Simulation summary

At the DFT-r2SCAN level, the (100) face of Pt₂Nd₂O₇ (Fd3̄m) (half a plane of Nd₂Pt₂ termination above O) (remark: 4f levels left out) shows an azimuthally averaged tensile surface stress of -0.9 N/m. At the DFT-HSE06 level, a hydrogen interstitial defect in Mg₂SiSe₄ (Pnma) shows a (1+/1-) transition level above the valence band of 1.67 eV and a (1+/1-) transition level below the conduction band of 1.40 eV. At the r2SCAN with HSE06 band edges level, erbium at the barium position in RhBa₄SbO₈ (Cmmm) (4i site at (0, 0.35, 0), under the growth conditions most favorable for the defect) (remark: further charges may be stable) shows an E_f(q = +1, EF = E_VBM) of 1.55 eV. At the DFT-r2SCAN level, the (100) surface of SrCuV2O7 (Pnma) (ending in O over O and V, from the bulk band edges) shows an ionization potential of 8.55 eV.